Simulation summary

Crystal & Functional & Remark & Result \\
\hline
ligand redistribution Hf(CH$_{3}$O)$_{4}$(g) + GeH$_{4}$(g) → HfH(CH$_{3}$O)$_{3}$(g) + GeH$_{3}$OCH$_{3}$(g) & collision-limit rate theory on ωB97M-V//ωB97X-D3(BJ) & not checked against measurements; no saddle was found, and the real rate may be far lower & log₁₀ of an upper limit to the reaction efficiency per collision at 100 °C in the high-pressure limit -17.6; log₁₀ of an upper limit to the reaction efficiency per collision at 200 °C in the high-pressure limit -13.3; log₁₀ of an upper limit to the reaction efficiency per collision at 300 °C in the high-pressure limit -10.6; log₁₀ of an upper limit to the reaction efficiency per collision at 400 °C in the high-pressure limit -8.6 \\
gas-phase ligand exchange AlH(CH3CH(CH3)O)(CH3) + AlH3 → AlH2(CH3CH(CH3)O) + AlH2(CH3) & ωB97M-V//ωB97X-D3(BJ) & not checked against measurements; no saddle was found, and the real rate may be far lower; the pair may be trapped as a complex & log₁₀ of an upper limit to the reaction efficiency per collision at 100 °C in the high-pressure limit -0.1; log₁₀ of an upper limit to the reaction efficiency per collision at 200 °C in the high-pressure limit -0.1 \\
InCl$_{3}$ + HN(CH$_{3}$)$_{2}$ → In(N(CH$_{3}$)$_{2}$)Cl$_{2}$ + HCl (protonolysis, gas phase) & collision-limit rate theory on ωB97M-V//ωB97X-D3(BJ) & this method missed its lab check on rates; no saddle was found, and the real rate may be far lower; the pair may be trapped as a complex & log₁₀ of an upper limit to the reaction efficiency per collision at 100 °C in the high-pressure limit -12.9; log₁₀ of an upper limit to the reaction efficiency per collision at 200 °C in the high-pressure limit -10.4; log₁₀ of an upper limit to the reaction efficiency per collision at 300 °C in the high-pressure limit -8.7; log₁₀ of an upper limit to the reaction efficiency per collision at 400 °C in the high-pressure limit -7.6 \\
the gas-phase abstraction Al(CH3)3 + Br → Al(CH2)(CH3)2 + HBr & collision-limit rate theory on ωB97M-V//ωB97X-D3(BJ) & no saddle was found, and the real rate may be far lower; the pair may be trapped as a complex & log₁₀ of an upper limit to the reaction efficiency per collision at 100 °C in the high-pressure limit -5.6; log₁₀ of an upper limit to the reaction efficiency per collision at 200 °C in the high-pressure limit -4.0; log₁₀ of an upper limit to the reaction efficiency per collision at 300 °C in the high-pressure limit -2.9; log₁₀ of an upper limit to the reaction efficiency per collision at 400 °C in the high-pressure limit -2.2 \\
gas-phase ligand exchange Hf(N(CH3)2)4 + Zn(C2H5)2 → Hf(N(CH3)2)3(C2H5) + Zn(N(CH3)2)(C2H5) & collision-limit rate theory on ωB97M-V//ωB97X-D3(BJ) & not checked against measurements; no saddle was found, and the real rate may be far lower & log₁₀ of an upper limit to the reaction efficiency per collision at 100 °C in the high-pressure limit -9.2; log₁₀ of an upper limit to the reaction efficiency per collision at 200 °C in the high-pressure limit -7.1; log₁₀ of an upper limit to the reaction efficiency per collision at 300 °C in the high-pressure limit -5.7; log₁₀ of an upper limit to the reaction efficiency per collision at 400 °C in the high-pressure limit -4.7 \\
gas-phase metathesis of Ta(CH$_{3}$O)$_{5}$ with SiH$_{3}$N(CH$_{3}$)$_{2}$ to form Ta(N(CH$_{3}$)$_{2}$)(CH$_{3}$O)$_{4}$ and SiH$_{3}$OCH$_{3}$ & collision-limit rate theory on ωB97M-V//ωB97X-D3(BJ) & not checked against measurements; no saddle was found, and the real rate may be far lower & log₁₀ of an upper limit to the reaction efficiency per collision at 100 °C in the high-pressure limit -1.4; log₁₀ of an upper limit to the reaction efficiency per collision at 200 °C in the high-pressure limit -1.3; log₁₀ of an upper limit to the reaction efficiency per collision at 300 °C in the high-pressure limit -1.2; log₁₀ of an upper limit to the reaction efficiency per collision at 400 °C in the high-pressure limit -1.1 \\
gas-phase formation of HfH$_{2}$I$_{2}$ and HI from HfHI$_{3}$ and H$_{2}$ by protonolysis & collision-limit rate theory on ωB97M-V//ωB97X-D3(BJ) & this method missed its lab check on rates; no saddle was found, and the real rate may be far lower & log₁₀ of an upper limit to the reaction efficiency per collision at 100 °C in the high-pressure limit -23.9; log₁₀ of an upper limit to the reaction efficiency per collision at 200 °C in the high-pressure limit -18.5; log₁₀ of an upper limit to the reaction efficiency per collision at 300 °C in the high-pressure limit -15.0; log₁₀ of an upper limit to the reaction efficiency per collision at 400 °C in the high-pressure limit -12.6 \\